crystal	space group	case	theory	remark	result
(110) In3Sr4Zn surface	P4/mmm, no. 123	5.6 Å slab	DFT-LDA	doubtful: it includes the strain energy of another functional's geometry	surface energy σ 0.7 J/m2
C2SiTa	Cm, no. 8	Ga atom occupying a Si lattice site (Ga_Si) (site 1 of 2), substitution level 1/12	HSE	-	electronic DOS in a window of about ±0.4 eV centered on the Fermi energy 0.239 states/eV per atom
CaNi4Sn6	I-42m, no. 121	-	optB88-vdW	doubtful: it includes the strain energy of another functional's geometry	ΔEf -0.2 eV per atom
tetragonal yttrium disilicide	-	As atom occupying a Si lattice site (As_Si), substitution level 1/20	r²SCAN	-	substitution energy E_sub 0.0 eV